Computed values

Calculations on PdV3Sb3 (space group P2_1/c) with r²SCAN+rVV10 yield a volume of 19.1 Å³ per atom. With DFT (r2SCAN), we obtain for Al3O4 (space group C2/m) an energy of formation of -3.10 eV per atom. Calculations on the (210) face of WCrDyO6 (space group Pna2_1) with r²SCAN+U yield a surface energy of 1.42 J/m². Calculations on Ba2GeSiP4 (space group Fddd) with DFT (r2SCAN) yield a density of 4.00 g/cm³ and a cohesive energy of 3.99 eV/atom. Calculations on Gd3O4 (space group C2/m) with DFT (r2SCAN) (remark: the magnetic order is undecided) yield a net moment of 0.19 μB per atom. With r²SCAN+U, we obtain for Sc2Ni2O5 (space group P-1) a computed band gap of 2.41 eV. With an optimally tuned hybrid with spin-orbit coupling, we obtain for RbPO3 (space group Cmcm) a computed band gap of 8.82 eV. Calculations on LiBeGe14Bi (space group F-43m) with DFT (r2SCAN) yield a shear modulus of 47 GPa and a Young's modulus of 113 GPa.